First-principles data

ruthenium dioxide [P42/mnm, no. 136]
functional: DFT (PBEsol)
electron-phonon resistivity at 300 K along the direction of highest conductivity: 40.37 micro-ohm cm
resistivity anisotropy ρ_max/ρ_min: 1.03
phonon contribution to the electrical resistivity at 77 K (Ziman formula): 2.49 micro-ohm cm
temperature coefficient of resistivity (TCR) due to electron-phonon scattering at 300 K: 0.48 % per K
Drude relaxation time at 300 K: 9.1 fs
Drude plasma frequency ω_p from PBEsol: 3.64 eV
expt.: plasma energy = 5.22 eV (Drude term of Drude-Lorentz fit, bulk)

Ag3Pd2Sr [Cmmm, no. 65]
functional: DFT (PBEsol)
electron-phonon resistivity at 300 K along the direction of highest conductivity: 5.06 micro-ohm cm
resistivity anisotropy ρ_max/ρ_min: 1.93
phonon contribution to the electrical resistivity at 77 K (Ziman formula): 1.53 micro-ohm cm
temperature coefficient of resistivity (TCR) due to electron-phonon scattering at 300 K: 0.345 % per K
Drude relaxation time at 300 K: 28.2 fs
Drude plasma frequency ω_p from PBEsol: 4.84 eV

Al2Ga [R-3m, no. 166]
functional: r2SCAN meta-GGA
electron-phonon resistivity at 300 K along the direction of highest conductivity: 5.23 micro-ohm cm
resistivity anisotropy ρ_max/ρ_min: 1.09
phonon-limited resistivity at 77 K from the Ziman formula (r2SCAN): 0.82 micro-ohm cm
phonon-limited temperature coefficient of resistivity α (r2SCAN, 300 K): 0.371 % per K
τ_Drude (300 K, r2SCAN): 7.8 fs
r2SCAN plasma frequency: 10.65 eV

Pd3Ca2Li [R-3m, no. 166]
functional: DFT (PBEsol)
electron-phonon resistivity at 300 K along the direction of highest conductivity: 10.32 micro-ohm cm
resistivity anisotropy ρ_max/ρ_min: 1.30
phonon contribution to the electrical resistivity at 77 K (Ziman formula): 1.95 micro-ohm cm
temperature coefficient of resistivity (TCR) due to electron-phonon scattering at 300 K: 0.36 % per K
Drude relaxation time at 300 K: 24.5 fs
Drude plasma frequency ω_p from PBEsol: 4.23 eV